Compound & Symmetry & System & Theory & Remark & Result \\
\hline
MgAg2Cu & I4/mmm & -2.4% biaxial strain in the (110) plane & hybrid DFT (HSE06) & without LO-TO splitting & top optical phonon 261 cm⁻¹ \\
ZrRuBr6 & P31m & on the lattice of ZrRuI6 & r²SCAN+rVV10 & - & mean distance to the nearest neighbour 2.569 Å; mean distance from the Br site to its 2 nearest neighbours 2.611 Å \\
Cl$_4$NaOTa & C2 & - & r²SCAN+D3(BJ) & - & shear modulus (Hill average) 12.26 GPa; Young's modulus (Hill average) 31.34 GPa; Poisson's ratio (Hill average) 0.278 \\
TiIrCoAl & F-43m & at 16 GPa & SevenNet-l3i5 (machine-learned potential) & without LO-TO splitting & top optical phonon 300 cm⁻¹ \\
Ca2SeH2 & I4/mmm & - & DFT (r2SCAN) & - & volume 16.8 Å³ per atom \\
ordered CaIn$_{1.5}$Ga$_{0.5}$Te$_4$ & Pm & (010) plane strained biaxially by +2.4% & DFT (PBEsol) & - & calculated smallest direct gap 0.952 eV \\
A15 niobium-tin & - & -1.6% [001] uniaxial strain & r²SCAN+D3(BJ)-ATM & - & density of states within about 0.2 eV of the Fermi level 1.219 states/eV per atom; energy relative to the unstrained cell 0.658 meV/atom; uniaxial stress, positive in tension -2.065 GPa \\
Ba2SrPbSe4 & P2/m & +0.75% biaxial strain in the (001) plane & DFT (PBEsol) & - & lowest optical phonon at the zone centre (negative if imaginary) 39.79 cm⁻¹; mean electronic relative permittivity 6.882; long-wavelength refractive index (mean over directions) 2.623 \\